Simulation summary

1. barium chloride (BaCl4) (space group P-1): HLE16 (remark: doubtful) directionally averaged hole effective mass (harmonic mean) 1.940 mₑ
2. Al4NP2As (space group P-4m2): PBEsol (remark: doubtful) directionally averaged hole effective mass (harmonic mean) 0.309 mₑ
3. Sn2Bi2Te5 (space group P-3m1): rSCAN directionally averaged hole effective mass (harmonic mean) 0.184 mₑ
4. cesium rubidium lithium iodide (CsRbLi3I5) (space group Cm): LDA directionally averaged hole effective mass (harmonic mean) 0.861 mₑ
5. Sr4GeSe5 (space group I4): PBEsol directionally averaged hole effective mass (harmonic mean) 0.875 mₑ, GH 26.47 GPa, Young's modulus E in the Hill approximation 66.16 GPa, elastic constant C11 99.33 GPa, elastic constant C12 23.12 GPa
6. K3Ta2NbO9 (space group P-3m1): r²SCAN+D3(BJ)-ATM (remark: doubtful) directionally averaged hole effective mass (harmonic mean) 1.470 mₑ
7. SnSi4Ge5 (space group Imm2): vdW-DF3-opt1 (remark: doubtful: the gap is so narrow that the bands may be inverted) directionally averaged hole effective mass (harmonic mean) 0.104 mₑ
8. KZnSH (space group R-3m): r²SCAN+D3(BJ)-ATM+SOC directionally averaged hole effective mass (harmonic mean) 0.785 mₑ
9. Rb2TeF4Br2 (space group I4/mmm): r2SCAN directionally averaged hole effective mass (harmonic mean) 0.718 mₑ
10. GaAl4As2P3 (space group I-4m2): PBEsol directionally averaged hole effective mass (harmonic mean) 0.293 mₑ, GH 44.06 GPa, Young's modulus E in the Hill approximation 111.8 GPa, elastic constant C11 148.7 GPa, elastic constant C12 33.39 GPa
11. Cd2HgZnSe2S2 (space group Pmm2): PBEsol directionally averaged hole effective mass (harmonic mean) 0.136 mₑ, GH 18.68 GPa, Young's modulus E in the Hill approximation 50.70 GPa, largest normal-mode wavenumber at the simulation cell's Brillouin-zone center 293.1 1/cm, mixing energy relative to Cd2HgZnSe4 and Cd2HgZnS4 in the Pmm2 structure 8.150 meV/atom, polycrystalline Poisson's ratio ν (Hill average) 0.357
12. CaZrGeO5 (space group C2/c): PBEsol (remark: doubtful) directionally averaged hole effective mass (harmonic mean) 0.947 mₑ
13. beryllium cadmium sulfide (BeCd4S5) (space group I-4): PBEsol directionally averaged hole effective mass (harmonic mean) 0.359 mₑ, GH 23.28 GPa, Young's modulus E in the Hill approximation 62.61 GPa, elastic constant C11 91.69 GPa, elastic constant C12 50.45 GPa
14. zirconium tin sulfide (Zr2SnS6) (space group C2/m): optB88-vdW directionally averaged hole effective mass (harmonic mean) 0.944 mₑ
15. barium strontium gold arsenide (BaSrAuAs) (space group F-43m): LDA directionally averaged hole effective mass (harmonic mean) 0.215 mₑ
16. barium strontium calcium oxide (Ba2Sr2CaO5) (space group Cm): PBEsol (remark: doubtful) directionally averaged hole effective mass (harmonic mean) 0.990 mₑ
17. YGaTe3 (space group Cmc21): r²SCAN+D3(BJ) directionally averaged hole effective mass (harmonic mean) 0.365 mₑ
18. magnesium cadmium zinc selenide (MgCd2Zn2Se5) (space group I-4m2): LDA directionally averaged hole effective mass (harmonic mean) 0.220 mₑ
19. LiCuGa2Se2S2 (space group C2): HSEsol directionally averaged hole effective mass (harmonic mean) 0.458 mₑ, GH 28.49 GPa, Young's modulus E in the Hill approximation 74.04 GPa, largest normal-mode wavenumber at the simulation cell's Brillouin-zone center 409.1 1/cm, mixing energy relative to LiCuGa2Se4 and LiCuGa2S4 in the I-4 structure 5.506 meV/atom, polycrystalline Poisson's ratio ν (Hill average) 0.299
20. rubidium indium phosphide (Rb3InP2) (space group Ibam): HLE17 (remark: doubtful) directionally averaged hole effective mass (harmonic mean) 2.068 mₑ
21. K2MgSiS4 (space group I-42m): TASK directionally averaged hole effective mass (harmonic mean) 1.574 mₑ
22. Cd6TeSe5 (space group P31m): r2SCAN directionally averaged hole effective mass (harmonic mean) 0.269 mₑ, largest normal-mode wavenumber at the simulation cell's Brillouin-zone center 187.8 1/cm, mixing energy relative to CdSe and CdTe in the P63mc structure 5.407 meV/atom
23. CaGa2SiN4 (space group I-42m): r²SCAN+D3(BJ) directionally averaged hole effective mass (harmonic mean) 1.014 mₑ
24. Ca4Mg2BiAsSb2 (space group Pm): HLE17 directionally averaged hole effective mass (harmonic mean) 0.305 mₑ